With GGA-PBEsol, we obtain for Pd3PtSe4S4 in P-1, #2 (+1.5% biaxial strain in the (001) plane) a mean in-plane stress (negative in compression) of 1.835 GPa. With GGA-PBE, we obtain for PbSnSTe in Pmm2, #25 (-3% biaxial strain in the (001) plane) a mean in-plane stress (negative in compression) of -2.290 GPa. With r²SCAN, we obtain for GaAlSb2 in C2/m, #12 (-2% biaxial strain in the (001) plane) a mean in-plane stress (negative in compression) of -1.906 GPa. With GGA-PBEsol, we obtain for Sn2Si3Ge5 in I-4m2, #119 (+2.4% biaxial strain in the (001) plane) a mean in-plane stress (negative in compression) of 2.584 GPa. Calculations on InTe2 in P-3m1, #164 (-2% biaxial strain in the (001) plane) with PET-MAD-S 1.6 (machine-learned potential) yield a mean in-plane stress (negative in compression) of -1.374 GPa. With GGA-PBE, we obtain for Zn2SnGeO6 in R3, #146 (+3% biaxial strain in the (0001) plane) a mean in-plane stress (negative in compression) of 10.21 GPa. Calculations on BaGa2As2 in P21/c, #14 (-4.5% biaxial strain in the (010) plane, other dimensions held) with GGA-PBEsol yield a mean in-plane stress (negative in compression) of -6.139 GPa. With GGA-PBEsol, we obtain for Cu2O in Pn-3m, #224 (+2.4% biaxial strain in the (111) plane, other dimensions held) a mean in-plane stress (negative in compression) of 5.713 GPa. Calculations on CuGaCd in Pmmm, #47 (-0.75% biaxial strain in the (001) plane) with GGA-PBEsol (remark: doubtful) yield a mean in-plane stress (negative in compression) of -1.681 GPa. With LDA, we obtain for HfWO5 in Pmn21, #31 (+1% biaxial strain in the (010) plane) a mean in-plane stress (negative in compression) of 4.191 GPa. With GGA-PBE, we obtain for Ba2ZrTiO6 in P4/mmm (-3% biaxial strain in the (001) plane) a mean in-plane stress (negative in compression) of -11.16 GPa. With GGA-PBEsol, we obtain for HfTiO4 in C2/m, #12 (+2.4% biaxial strain in the (001) plane, other dimensions held) a mean in-plane stress (negative in compression) of 9.275 GPa. Calculations on Sn2GeTe3 in P-3m1, #164 (+2% biaxial strain in the (11-20) plane, other dimensions held) with GGA-PBE yield a mean in-plane stress (negative in compression) of 1.934 GPa. With GGA-PBEsol, we obtain for Cs2SnGeBr3Cl3 in Pmmm, #47 (+1.5% biaxial strain in the (001) plane) a mean in-plane stress (negative in compression) of 0.876 GPa. With GGA-PBEsol, we obtain for In3AlN4 in R3m, #160 (-3% biaxial strain in the (10-10) plane, other dimensions held) a mean in-plane stress (negative in compression) of -12.05 GPa. With PBE+D4, we obtain for AgZn3 in P-6m2, #187 (+3.6% biaxial strain in the (0001) plane, other dimensions held) a mean in-plane stress (negative in compression) of 6.009 GPa.